AuLaSi2 (Cmcm, no. 63); r²SCAN; dNN(Si–Si) 2.42 Å; dNN(Au–Si) 2.49 Å; dNN(La–Si) 3.21 Å
Sr4AsPBr2 (P2/m); r2SCAN+rVV10; hole effective mass along the b axis 0.96 m_0; mh* at 10° from [101] 4.4 m_0; mh* at 10° from [10−1] 8.2 m_0
C14H10O2 (P-1); r2SCAN+rVV10; elastic stiffness constant C24 -7.4 GPa; elastic stiffness constant C25 0.6 GPa; elastic stiffness constant C26 0.9 GPa; elastic stiffness constant C34 -2.4 GPa; elastic stiffness constant C35 -3.2 GPa; elastic stiffness constant C36 1.6 GPa
Zr3ScF15 (R-3c, no. 167); r2SCAN + SOC; valence-band spin-splitting energy 0.00 meV; valence-band spin-splitting constant 0.00 eV Å; conduction-band spin splitting 0.00 meV; conduction-band spin-splitting coefficient α 0.00 eV Å